crystal, symmetry, system, functional, result
CsCrSe2 (cesium chromium selenide), #166, "phosphorus on the selenium site (PSe), 1/14 substitution", r²SCAN+rVV10, total spin moment per cell 20 Bohr magnetons; largest atomic spin magnetic moment 3.154 Bohr magnetons
Mn2Ga2Si (manganese gallium silicide), -, "slab model of the (0001) surface, roughly 10 angstroms thick, using the ordered phase's crystallographic axes", DFT (LDA), average DOS within approximately ±0.2 eV of the Fermi level 0.548 states/eV per atom; spin polarisation of the electronic states near the Fermi level -6.97 %; largest atomic spin magnetic moment 3.062 Bohr magnetons